r2SCAN+rVV10 gives Ba2 I6 Sn1 (R-3m) a mass density of 4.468 g cm⁻³, a mean nearest-neighbour (NN) spacing of 3.366 Å, a unit cell dimension a of 4.892 Å, a c-axis lattice parameter of 62.11 Å and an average nearest-neighbor distance at the 6-coordinate Ba site of 3.419 Å.

HSE06 predicts that Ca1 O8 Se2 Tl2 (R-3m) has a mass density of 5.603 g cm⁻³, a mean nearest-neighbour (NN) spacing of 1.835 Å, a unit cell dimension a of 5.733 Å, a c-axis lattice parameter of 22.95 Å and an average nearest-neighbor distance at the 6-coordinate Ca site of 2.487 Å.

r2SCAN predicts that Ga3B3As4Sb2 (P3m1) has a mass density of 5.502 g cm⁻³, a mean nearest-neighbour (NN) spacing of 2.253 Å, a unit cell dimension a of 3.809 Å, a c-axis lattice parameter of 18.85 Å and an average nearest-neighbor distance at the 4-coordinate B site of 2.271 Å.

r2SCAN predicts that Ti3Co3Al2 (R32) has a mass density of 5.796 g cm⁻³, a mean nearest-neighbour (NN) spacing of 2.460 Å, a unit cell dimension a of 6.951 Å, a c-axis lattice parameter of 7.690 Å and an average nearest-neighbor distance at the 12-coordinate Ti site of 2.708 Å.